Computed values

Calculations on AlSbSe4 (space group No. 12) with r²SCAN+rVV10 yield a Fermi-level density of states of 0.30 per eV per atom.
Calculations on CsEuZnTe3 (space group No. 63) with r²SCAN+rVV10 yield a Fermi-level density of states of 0.52 per eV per atom.
With DFT-r2SCAN, we obtain for La2Pt4AsP3 (space group No. 115) a Fermi-level density of states of 0.25 per eV per atom.
Calculations on SrPt2Bi2 (space group No. 129) with r²SCAN+rVV10 yield a Fermi-level density of states of 0.50 per eV per atom.
Calculations on LaRh3Sb2 (space group No. 12) with DFT-r2SCAN yield a Fermi-level density of states of 0.31 per eV per atom.
Calculations on Ba3Zn9Ga2 (space group Immm) with DFT-r2SCAN yield a Fermi-level density of states of 0.61 per eV per atom.
With DFT-r2SCAN, we obtain for Heusler HoAu2In a Fermi-level density of states of 0.38 per eV per atom.
Calculations on Sr5Ge2P6 (space group Pbam) with r²SCAN+rVV10 yield a Fermi-level density of states of 0.022 per eV per atom.
With r²SCAN+rVV10, we obtain for CuScSn2Se5 (space group No. 36) a Fermi-level density of states of 0.51 per eV per atom.
Calculations on Y2Pt4GaAl3 (space group No. 115) with DFT-r2SCAN yield a Fermi-level density of states of 0.50 per eV per atom.
Calculations on La2IrAgIn (space group No. 11) with DFT-r2SCAN yield a Fermi-level density of states of 0.66 per eV per atom.
Calculations on Ca2Ni2Zn3 (space group C2/m) with DFT-r2SCAN yield a Fermi-level density of states of 0.51 per eV per atom.